Within HSE06 hybrid DFT, Sb on Si's site next to a vacancy of Si in diamond cubic Si [Fd-3m] (charge -2, spin 1/2, about D3d symmetry, nucleus: Si with 4 Si at 2.36 to 2.37 Å, 6.06 Å from the atom with the most spin, mean of 6 alike) (remark: probably depends on the cell's size; sensitive to the k-mesh; the isotropic part lacks core polarization) is found to have a ²⁹Si principal hyperfine coupling constant (smallest in magnitude) of -6.81 MHz, an intermediate-magnitude principal value of the ²⁹Si hyperfine tensor of -6.83 MHz and a silicon-29 hyperfine interaction along the principal axis of strongest coupling of -9.42 MHz.